First-principles data

rhombohedral GeBiTe3 (R-3) was studied in r2SCAN+D3(BJ), where its min. optical phonon freq. at Γ (imag. as negative) equals 30.22 cm⁻¹.

Within MS-PBEl, cubic BaLaAuGa (F-43m) is found to have an average volume per atom of 29.4 Å3/atom.

Within AK13, rhombohedral Pb2Sn2S3Se (R-3m) (remark: doubtful) is found to have a hole conductivity effective mass (directional harmonic mean) of 0.159 m_e.

Within rVV10, triclinic Pt2S2ClF3 (P1) is found to have an E_form of -0.95 eV atom⁻¹.

rhombohedral GaAsTe2 (R-3m) was studied in PET-OMat-S (machine-learned potential), where its E_form equals -0.09 eV atom⁻¹.

Co2MnNiB2 (Fmm2) (+2.25% shear strain between [001] and [100]) was studied in MN15-L (remark: doubtful), where its DOS within ~0.2 eV of E_F equals 0.789 states/eV per atom, its spin polarization around the Fermi energy equals 38.16 % and its maximum atom-resolved spin moment equals 3.757 μB.

Within rev-vdW-DF2, FrRb2Ag3Sb2 (R-3m) is found to have an average volume per atom of 34.3 Å3/atom.

Within optB88-vdW, monoclinic In2Al4AsP3Sb2 (C2) (remark: doubtful: it includes the strain energy of another functional's geometry) is found to have an E_form of -0.37 eV atom⁻¹.

Within DFT (PBEsol), cubic cesium alanate (F-43m) (remark: without LO-TO splitting) is found to have an ω_max(Γ) of 1730 cm⁻¹.

rhombohedral LiSc2TaO6 (R3) (biaxial ε_∥ = +1.5%, (0001) plane) was studied in WC, where its average volume per atom equals 11.6 Å3/atom.

orthorhombic B4P2AsSb (Amm2) (5 GPa) was studied in hybrid DFT (HSE06), where its theoretical minimum direct band gap equals 1.383 eV.

Within HSE06@PBE, Mg3ZnO4 (P4/mmm) is found to have a theoretical bandgap of 4.59 eV.

Within PET-OMAD-S (machine-learned potential), rhombohedral Ba3Zn3SbAs2H3 (R3) is found to have an E_form of -0.70 eV atom⁻¹.

Within PET-OMat-S (machine-learned potential), tetragonal Sc2SiSe (P4/mmm) is found to have an average volume per atom of 20.5 Å3/atom.

La2Ag2O5 (C2/m) (at 8 GPa) was studied in hybrid DFT (HSE06), where its theoretical bandgap equals 0.00 eV.

Within DFT (r2SCAN), tetragonal LaIrGe (P4/nmm) is found to have an a of 4.199 Å, a c-axis lattice parameter of 7.580 Å, a density ρ of 10.03 g/cm^3, a nearest-neighbor distance averaged over all atoms of 2.732 Å and an average distance from Ir to its 4 nearest neighbors of 2.546 Å.